We ran HSE06-D3(BJ)//r²SCAN+rVV10 on the reaction Ru(tmm)(CO)3 → Ru(tmm)(CO)2* + CO (Ru(tmm)(CO)3 = tricarbonyl(trimethylenemethane)ruthenium) at a full inhibitor layer of aniline (bound by aniline → C6H6N* + H*; 1.7 per nm²), less one molecule per cell, on bare noncrystalline HfO2 (1.19 nm² cell) (remark: not checked against measurements; one patch of a glass that a learned potential made; the reference layer relaxed to a lower form) and found that its transition-state energy relative to the separated reactants is 0.18 eV, its activation energy from the adsorbed state is 1.32 eV, its inhibitor-induced shift in transition-state energy (inhibited minus uninhibited surface, each at its best site) is -0.05 eV, its ΔE, separated reactants → adsorbed products is -0.20 eV and its ΔEr for non-interacting reactants going to non-interacting products is 0.23 eV.
When the reaction Ru(tmm)(CO)3 → Ru(tmm)(CO)2* + CO (Ru(tmm)(CO)3 = tricarbonyl(trimethylenemethane)ruthenium) at a full inhibitor layer of pinacolborane (bound by HBpin + H* → BC6H12O2* + H2; 1.7 per nm²) on NH2/NH-terminated amorphous Si3N4 (4.3 NH2/nm², 4.3 NH/nm²) (1.16 nm² cell) is calculated with ωB97M-V//r²SCAN+rVV10 (remark: not checked against measurements; a spectator ligand has slipped on or left its metal; its edge-sharing tetrahedra may be unusually reactive; one patch of a glass that a learned potential made; the slab has a lower form), the ΔE, separated reactants → adsorbed products is 1.31 eV and the ΔEr for non-interacting reactants going to non-interacting products is 1.54 eV.
When the reaction O-H* + Ru(tmm)(CO)3 → O-Ru(CO)3(tmm·H)* (Ru(tmm)(CO)3 = tricarbonyl(trimethylenemethane)ruthenium) at a full inhibitor layer of (dimethylamino)trimethylsilane (bound by SiMe3(NMe2) + H* → SiC3H9* + C2H7N; 2.5 per nm²), less one molecule per cell, on α-cristobalite SiO2(101) with 4.9 single silanols per nm² (1.63 nm² cell) is calculated with r²SCAN+rVV10, the reacting H-C distance at the transition state is 1.79 angstrom, the reacting Ru-O distance at the transition state is 2.72 angstrom, the reacting O-H distance at the transition state is 1.00 angstrom and the reacting Ru-C distance at the transition state is 3.13 angstrom.
We ran transition-state theory on r²SCAN+rVV10 on tricarbonyl(cycloheptatriene)molybdenum adsorbed on a full inhibitor layer of ethanol (bound by EtOH → C2H5O* + ½ H2; 6.7 per nm²), less one molecule per cell, on TiN (100), bare (1.78 nm² cell, gas at 10 Pa) (remark: not checked against measurements; with estimated vibrations) and found that its lg θeq for molecular adsorption at 250 °C, with no reactions considered is -8.4.